First-principles data

compound; symmetry; theory; spectral width of the hyperbolic regime [eV]; mean imaginary part of the interband dielectric function from 800 to 2500 nm
Ga5Cu2Sc4; P2/m; r²SCAN; 0.00; 37